{"compound": "cubic InAl3P4", "space_group": "P-43m, no. 215", "system": "silver incorporated on the indium sublattice, atomically ordered alloy, each species in equilibrium with its pure elemental phase", "method": "r2SCAN with HSE06 band edges + a polaron self-interaction correction", "remark": "not checked against measurements", "defect formation energy at mid-gap [eV]": 2.41, "equilibrium charge state for a mid-gap Fermi level [e]": -1}
{"compound": "tetragonal InAlP2", "space_group": "P-4m2, no. 115", "system": "silver incorporated on the indium sublattice, each chemical potential set to the energy per atom of the pure element", "method": "DFT-HSE06", "remark": "not checked against measurements", "defect formation energy at mid-gap [eV]": 2.12, "equilibrium charge state for a mid-gap Fermi level [e]": -2, "E_f(q = +1, EF = E_VBM) [eV]": 2.75, "E_f(q = 0, EF = E_VBM) [eV]": 2.86, "E_f(q = -1, EF = E_VBM) [eV]": 3.37, "E_f(q = -2, EF = E_VBM) [eV]": 4.38}
{"compound": "rhombohedral Bi2Se3", "space_group": "R-3m", "system": "interstitial H, with the pure elements as reservoirs", "method": "rev-vdW-DF2 with HSE06 band edges", "remark": "a lower state may be missing; not checked against measurements", "defect formation energy at mid-gap [eV]": 0.43, "equilibrium charge state for a mid-gap Fermi level [e]": 1}
{"compound": "CuAu-ordered GaAlAs2", "system": "barium incorporated on the aluminum sublattice, atomically ordered alloy, each species in equilibrium with its pure elemental phase", "method": "rev-vdW-DF2 with HSE06 band edges", "remark": "not converged with the cell's size; not checked against measurements", "defect formation energy at mid-gap [eV]": 1.83, "equilibrium charge state for a mid-gap Fermi level [e]": -1}